Computed values

Q: What does r²SCAN give for silver at the Σ7 (0001) twist grain boundary in hexagonal close-packed ruthenium (substituting on the most compressed Ru site, one solute atom per 1.33 nm²) (remark: this method missed its lab check)?
A: The ΔE_seg (bulk Ru substitutional reference, negative = exothermic segregation) is -0.08 eV.